ωB97M-V/SMD//B3LYP-D4 predicts that the aqueous oxidation of the Ge-H bond of Ge(GeH3)3-H (a cluster model of germanium) by H2O2 with F⁻ (3 further explicit waters, etchant at 1 mol/L, its parts already together, one-step oxidation) (remark: this method missed its lab check; probably too high, as this functional overestimates saddles with a long O-O bond) has a Gibbs energy of the transition state relative to the separated reactants (Ge-O forms, H-O forms, Ge-H breaks, O-O breaks and H transfer, 25 °C) of 156.4 kJ/mol.
LC-ωPBE-D3(BJ)/SMD//B3LYP-D4 gives Si–Si bond oxidation by H2O2 in the presence of HCl in water (SiH(SiH3)2-SiH3 cluster model of Si) (3 further explicit waters, etchant at 1 mol/L, its parts already together, one-step oxidation) (remark: this method missed its lab check) a Gibbs energy of the transition state relative to the separated reactants (2 Si-O bonds form, Si-Si breaks, O-O breaks and 2 H transfers, 25 °C) of 162.4 kJ/mol.
ωB97M-V/C-PCM//B3LYP-D4 predicts that SiGe cluster model SiH(GeH3)2-H undergoing Si-H oxidation by H2SO5 in water (3 further explicit waters, etchant at 1 mol/L, its parts already together, one-step oxidation) (remark: this method missed its lab check; probably too high, as this functional overestimates saddles with a long O-O bond) has a Gibbs energy of the transition state relative to the separated reactants (Si-O forms, H-O forms, Si-H breaks, O-O breaks and H transfer, 25 °C) of 166.2 kJ/mol.
ωB97M-V/C-PCM//B3LYP-D4 gives the aqueous cleavage of the In-O bond of In(OH)2(H2O)-OZn(OH)(H2O)2 (a cluster model of an oxide of In, Ga, Zn or Sn, such as IGZO or ITO) by water (3 further explicit waters, in pure water, hydrolysis) (remark: this method missed its lab check; includes the metal's uptake of water; the metal may hold too few waters; forms with a further bridge, which can be much lower, were left out) a relative Gibbs free energy of the In–O cleavage TS at 25 °C (separated reactants = 0) of 8.5 kJ/mol and a ΔG of the product complex vs. separated reactants (25 °C) of -12.0 kJ/mol.
PBE0-D3(BJ)/SMD//B3LYP-D4 gives the Si-Si bond oxidation step with ClO⁻(aq) for SiF2-Si on a (100)-like edge of a ten-atom cage cluster cut from bulk Si and terminated with H (3 further explicit waters, etchant at 1 mol/L, one-step oxidation) (remark: this method missed its lab check; in ωB97M-V/SMD it lies below a neighboring minimum, so is no barrier from that side) a Gibbs energy of the transition state relative to the separated reactants (2 Si-O bonds form, Si-Si breaks and O-Cl breaks, 25 °C) of 44.5 kJ/mol.
PBE0-D3(BJ)/SMD//B3LYP-D4 gives Sc–O bond cleavage in Sc(OH)F(H2O)-OSc(OH)2(H2O) (a cluster model of Sc2O3) by OH⁻ in aqueous solution (3 further explicit waters, etchant at 1 mol/L, hydrolysis) (remark: this method missed its lab check; includes the metal's uptake of water; the metal may hold too few waters; forms with a further bridge, which can be much lower, were left out) a relative Gibbs free energy of the Sc–O cleavage TS at 25 °C (separated reactants = 0) of -39.3 kJ/mol and a ΔG of the product complex vs. separated reactants (25 °C) of -53.5 kJ/mol.